Computed values

formula & symmetry & system & theory & remark & A_iso(¹³C) [MHz] & b(¹³C) (where A∥ = a + 2b) [MHz] & integrated spin magnetization in the atom's Voronoi volume [electrons] & l = 0 projected spin population in the atom's PAW sphere [electrons] & PAW-sphere p spin population of the atom [electrons] \\
\hline
4H-SiC & P63mc & Pt on Si's site, 4H polytype, charge 0, spin 1, on the hexagonal site of Si, about Cs symmetry, nucleus: C with 4 Si at 1.88 to 1.89 Å, 4.76 Å from the atom with the most spin & HSE06 & the ground state is unsure & 8.00 & 1.27 & 0.024 & 0.003 & 0.013 \\